| formula | system | method | remark | result |
|---|---|---|---|---|
| Si(100)-(2×1) slab with one OH at the same end of every dimer in a row and one H at the opposite end | C atom (in a molecule with no bond to the surface; bonded to 3 H and Si; one of 3 alike) of intact adsorbed SiMe3(NMe2), surface coverage 0.85 nm⁻² | r2SCAN+rVV10 | - | internuclear distance of the carbon-hydrogen bond 1.09 angstrom; internuclear distance of the carbon-silicon bond 1.86 angstrom; height h above the top non-H atom of the adsorbate-free slab 2.8 angstrom |
| amorphous SiO2 with 4.1 OH groups/nm² | C atom (bonded to 3 H and N; one of 2 alike) of intact adsorbed 1,3-dimethylimidazol-2-ylidene, surface coverage 0.69 nm⁻² | r2SCAN+rVV10 | one small patch, and a learned potential made the glass; the surface is metastable, as it has a lower form; at best metastable, as a reacted form is lower | internuclear distance of the carbon-hydrogen bond 1.09 angstrom; internuclear distance of the carbon-nitrogen bond 1.46 angstrom; height h above the top non-H atom of the adsorbate-free slab 0.3 angstrom |
| uncovered (110) face of molybdenum | C atom (bonded to 2 H and 2 C; one of 2 alike) of intact adsorbed Ru(EtCp)2, surface coverage 0.89 nm⁻² | r2SCAN+rVV10 | partly dissociated, with a bond stretched by over 18% | internuclear distance of the carbon-hydrogen bond 1.10 angstrom; smallest bonded C–C distance 1.50 angstrom; largest bonded C–C distance 1.52 angstrom; height h above the top non-H atom of the adsorbate-free slab 3.8 angstrom |
| Ru(0001)-(2×2) with 0.25 ML of O in hcp sites | C atom (bonded to 3 H and C) of intact adsorbed MeCHO, surface coverage 0.99 nm⁻² | r2SCAN+rVV10 | - | internuclear distance of the carbon-hydrogen bond 1.09 angstrom; internuclear distance of the carbon-carbon bond 1.48 angstrom; height h above the top non-H atom of the adsorbate-free slab 3.2 angstrom |
| amorphous HfO2 with 6.7 OH groups/nm² | C atom (bonded to 3 H and In; one of 3 alike) of intact adsorbed InMe3, surface coverage 0.84 nm⁻² | r2SCAN+rVV10 | one small patch, and a learned potential made the glass | internuclear distance of the carbon-hydrogen bond 1.09 angstrom; internuclear distance of the carbon-indium bond 2.19 angstrom; height h above the top non-H atom of the adsorbate-free slab -0.3 angstrom |
| Ir(111) surface with a 1/4 ML (2×2) oxygen overlayer in fcc hollow sites | C atom (bonded to H and 2 C, and to Ir of the surface) of intact adsorbed acetylacetone (enol), surface coverage 0.98 nm⁻² | r2SCAN+rVV10 | a bond of the surface opens | internuclear distance of the carbon-hydrogen bond 1.09 angstrom; smallest bonded C–C distance 1.49 angstrom; largest bonded C–C distance 1.54 angstrom; C–Ir bond length to the surface 2.16 angstrom; height h above the top non-H atom of the adsorbate-free slab 1.0 angstrom |
| Al2O3 (amorphous, 7.2 surface F per nm²) | C atom (bonded to H and 2 C; one of 5 alike) of intact adsorbed aniline, surface coverage 0.90 nm⁻² | r2SCAN+rVV10 | one small patch, and a learned potential made the glass; the surface is metastable, as it has a lower form; a bond of the surface opens | internuclear distance of the carbon-hydrogen bond 1.08 angstrom; internuclear distance of the carbon-carbon bond 1.39 angstrom; height h above the top non-H atom of the adsorbate-free slab 1.0 angstrom |